With r2SCAN meta-GGA, we obtain for tetragonal Sc₆C₂Sb₃ in I4/mmm a plasma frequency of 1.78 eV, a Fermi velocity v_F (rms) of 2.62 ×10⁵ m/s, a resistivity–mean free path product (ρλ) of 45.4 ×10⁻¹⁶ Ω m², a smallest principal plasma frequency of 0.73 eV, a plasma frequency along the direction where it is highest of 2.11 eV and a figure of merit ρλ along the optimal transport axis of 32.6 ×10⁻¹⁶ Ω m².

With r2SCAN meta-GGA, we obtain for V3WFe2 in P4/mmm a plasma frequency of 5.05 eV, a Fermi velocity v_F (rms) of 4.28 ×10⁵ m/s, a resistivity–mean free path product (ρλ) of 8.89 ×10⁻¹⁶ Ω m², a smallest principal plasma frequency of 5.04 eV, a plasma frequency along the direction where it is highest of 5.06 eV and a figure of merit ρλ along the optimal transport axis of 8.89 ×10⁻¹⁶ Ω m².

Calculations on Tm6Zn23 in Fm-3m with r2SCAN meta-GGA yield a plasma frequency of 3.42 eV, a Fermi velocity v_F (rms) of 5.04 ×10⁵ m/s and a resistivity–mean free path product (ρλ) of 22.9 ×10⁻¹⁶ Ω m².

Calculations on tetragonal La₅GeTe₄ in I4/m with r2SCAN+rVV10 yield a plasma frequency of 3.85 eV, a Fermi velocity v_F (rms) of 6.11 ×10⁵ m/s, a resistivity–mean free path product (ρλ) of 20.8 ×10⁻¹⁶ Ω m², a smallest principal plasma frequency of 3.70 eV, a plasma frequency along the direction where it is highest of 4.14 eV and a figure of merit ρλ along the optimal transport axis of 18.4 ×10⁻¹⁶ Ω m².

Calculations on Y3Zn4Ge4 in Immm with r2SCAN meta-GGA yield a plasma frequency of 3.68 eV, a Fermi velocity v_F (rms) of 6.28 ×10⁵ m/s, a resistivity–mean free path product (ρλ) of 24.1 ×10⁻¹⁶ Ω m², a smallest principal plasma frequency of 3.35 eV, a plasma frequency along the direction where it is highest of 4.00 eV and a figure of merit ρλ along the optimal transport axis of 22.6 ×10⁻¹⁶ Ω m².

With r2SCAN meta-GGA, we obtain for cubic MgCu₄Bi in F-43m a plasma frequency of 5.25 eV, a Fermi velocity v_F (rms) of 7.54 ×10⁵ m/s and a resistivity–mean free path product (ρλ) of 14.2 ×10⁻¹⁶ Ω m².

With r2SCAN+rVV10, we obtain for rhombohedral Bi₂AsSe in R-3m a plasma frequency of 7.12 eV, a Fermi velocity v_F (rms) of 10.7 ×10⁵ m/s, a resistivity–mean free path product (ρλ) of 11.2 ×10⁻¹⁶ Ω m², a smallest principal plasma frequency of 6.17 eV, a plasma frequency along the direction where it is highest of 8.70 eV and a figure of merit ρλ along the optimal transport axis of 7.95 ×10⁻¹⁶ Ω m².

Calculations on rhombohedral ZrCu₄ZnAl₂ in R-3m with r2SCAN meta-GGA yield a plasma frequency of 5.03 eV, a Fermi velocity v_F (rms) of 6.09 ×10⁵ m/s, a resistivity–mean free path product (ρλ) of 12.8 ×10⁻¹⁶ Ω m², a smallest principal plasma frequency of 4.80 eV, a plasma frequency along the direction where it is highest of 5.47 eV and a figure of merit ρλ along the optimal transport axis of 10.4 ×10⁻¹⁶ Ω m².